DFT results

According to PBEsol, the (10-11) surface of Y2TeO6 in R-3 (14.7 Å film) has an electron affinity (EA) of 3.13 eV. At the optB86b-vdW level, a sheet of Ge2SeS shows an electron affinity (EA) of 3.38 eV. At the HSE06@PBE level, Ge substituting for B in a sheet of BN (1 in 16) (remark: doubtful) shows an electron affinity (EA) of 3.85 eV. At the PBE level, rock salt lead monotelluride (1 1 0) (t_film = 4.6 Å) shows an electron affinity (EA) of 3.61 eV. Experimentally, PbTe (Fm-3m) has an electron affinity of 4.6 eV. According to PBE+D3, MgZnO2 (1 0 0) in Pmn2_1 (t_film = 8.3 Å) has an electron affinity (EA) of 3.78 eV. According to rev-vdW-DF2, a sheet of chromium(III) oxide chloride (CrOCl) in Pmmn (number of layers: 2) has an electron affinity (EA) of 5.17 eV. At the r2SCAN+D4 level, a sheet of epsilon-gallium monotelluride (number of layers: 3) shows an electron affinity (EA) of 4.02 eV. At the PBEsol level, zinc blende aluminium antimonide (1 1 0) (t_film = 4.4 Å) shows an electron affinity (EA) of 3.78 eV. Measurements on the (110) surface of AlSb (F-43m) find an electron affinity of 3.65 eV (single crystal, (110) face, photoelectric threshold minus gap). At the r2SCAN+D3(BJ) level, a sheet of 4H-stannic sulfide in P6_3mc (number of layers: 2) shows an electron affinity (EA) of 5.21 eV. Experiment gives SnS2 (P-3m1) an electron affinity of 4.16 eV (single crystal, 300 K, slight surface contamination, possible band bending, XPS and IPES). According to rSCAN, a sheet of HfSSe in P2_1/m (number of layers: 3) has an electron affinity (EA) of 5.10 eV. According to LAK, SnSiO4 (0 1 0) in Cmmm (t_film = 9.7 Å) has an electron affinity (EA) of 5.14 eV. At the PBE level, GeSi3 (0 1 0) in P2_1/m (3.9 Å slab, dangling bonds saturated with H) shows an electron affinity (EA) of 2.75 eV. According to HSE06@PBE, the (010) surface of In2O3 in Pbcn (5.6 Å film) has an electron affinity (EA) of 5.70 eV. Measurements on In2O3 (Ia-3) find an electron affinity of 4.5 eV. According to PBEsol, B2NP (11-20) in R3m (t_film = 5.8 Å) has an electron affinity (EA) of 4.26 eV. According to HSE06@PBE, a sheet of Mg2Cd2I5Cl3 has an electron affinity (EA) of 3.59 eV. According to PBEsol, the (1 1 0) surface of calcium dichloride (CaCl2) in Fm-3m (t_film = 7.0 Å) has an electron affinity (EA) of 1.70 eV.